Computed values

compound, case, functional, remark, preferred charge state for a Fermi level at the valence band top of amorphous La2O3 [e], most stable charge state when EF lies at the CBM of a-La2O3 [e]
interstitial H near the a-La2O3/a-SiO2 interface, "inside the amorphous La2O3 film, 2.8 Å off interface 1, +1 state bonded to 1 lanthanum and 1 oxygen, -1 state bonded to 4 lanthanum", TASK, one site in one model; shallow levels aren't counted; its depth differs with its charge, 1, -1
V_O near the a-La2O3/a-HfO2 interface, "distance to interface 2 = 1.2 Å, in a-HfO2, nearest neighbors 3 × Hf, 1 × La", HSE06 hybrid DFT, one site in one model; shallow levels aren't counted; a lower structure may be missing, 2, 0.00